amorphous In-Ga-Zn oxide (In:Ga:Zn = 2:1:3), Zn atom (bonded to 4 O at 2.03 to 2.14 Å), defect-free, quenched sample 4; r2SCAN meta-GGA (remark: such values missed their lab check; a learned potential made the glass); ⁶⁷Zn NMR quadrupolar coupling parameter C_Q: 22.6 MHz; quadrupolar asymmetry parameter η_Q: 0.26